Computed values

monoclinic HfO2 (space group P21/c), In on Hf's site next to interstitial Cu, charge -1, spin 1/2, about C1 symmetry, nucleus: Hf with 7 O at 2.04 to 2.28 Å, 4.36 Å from the atom with the most spin
functional: PBEsol on HSE06 geometries
remark: hardly checked against measurements for such a metal; this charge is never the stable one; the orbital term is left out, and may be large; the isotropic part lacks core polarization
A_iso(¹⁷⁷Hf): 44.3 MHz
¹⁷⁷Hf anisotropic hyperfine parameter b (A∥ = a + 2b): 1.30 MHz